Simulation summary

Crystal; Symmetry; Case; Theory; Remark; Result
InGa5P6; P3m1; +3.6% shear strain between [1-100] and [11-20]; GFN1-xTB (tight binding); -; "elastic strain energy 3.349 meV atom⁻¹; shear stress 1.336 GPa"
ScGe2InTe5; P3m1, no. 156; +1% isotropic strain within the (0001) plane; r2SCAN+rVV10; doubtful: it includes the strain energy of another functional's geometry; elastic strain energy 6.302 meV atom⁻¹
strontium zirconium titanium oxide (Sr2ZrTiO6); I4/m, no. 87; +1% uniaxial strain parallel to [001]; DFT-r2SCAN; -; "elastic strain energy 1.111 meV atom⁻¹; σ_uniaxial (tensile > 0) 2.731 GPa"
Fe-Co compound Fe3Co4; R-3m, no. 166; +0.8% uniaxial strain parallel to [11-20]; SevenNet-0 (machine-learned potential); -; "elastic strain energy 0.343 meV atom⁻¹; σ_uniaxial (tensile > 0) 1.276 GPa"
ZnCd2Hg3S3Te3; Cm, no. 8; +1% isotropic strain within the (001) plane; Stillinger-Weber (force field); -; "elastic strain energy 1.870 meV atom⁻¹; half-trace of the in-plane stress tensor (compression negative) 1.047 GPa"
Mg2STe; P3m1, no. 156; (0001) plane strained biaxially by +2%, remaining dimensions unchanged; SevenNet-0 (machine-learned potential); -; "elastic strain energy 6.764 meV atom⁻¹; half-trace of the in-plane stress tensor (compression negative) 1.794 GPa"
GeSiO4; P21/c, no. 14; -1% uniaxial strain parallel to [001]; PET-OMAD-S+D3(BJ) (machine-learned potential); -; "elastic strain energy 0.870 meV atom⁻¹; σ_uniaxial (tensile > 0) -3.306 GPa"
cristobalite-like BPO4; -; (001) plane strained biaxially by +1.6%, remaining dimensions unchanged; DFT-PBEsol; -; "elastic strain energy 1.086 meV atom⁻¹; half-trace of the in-plane stress tensor (compression negative) 1.627 GPa"
tungsten molybdenum nitride (WMo3N4); P-6m2, no. 187; strained +2.25% in shear between [11-20] and [1-100]; PET-OMAD-S (machine-learned potential); -; "elastic strain energy 2.446 meV atom⁻¹; shear stress 3.641 GPa"
zirconium tantalum aluminum carbide (ZrTa3AlC5); R3m, no. 160; -2.25% uniaxial strain parallel to [0001]; MACE-MPA-0 (machine-learned potential); -; "elastic strain energy 8.170 meV atom⁻¹; σ_uniaxial (tensile > 0) -10.16 GPa"
indium gallium aluminum arsenide (InGaAl5As7); Cm, no. 8; uniaxial strain ∥ [010]: +2%, transverse dimensions constant; GFN1-xTB (tight binding); -; "elastic strain energy 2.780 meV atom⁻¹; σ_uniaxial (tensile > 0) 1.920 GPa"
sodium lithium fluoride (NaLi2F3); P2/m, no. 10; +0.5% isotropic strain within the (010) plane; DFT-PBEsol; -; "elastic strain energy 0.035 meV atom⁻¹; half-trace of the in-plane stress tensor (compression negative) 0.641 GPa"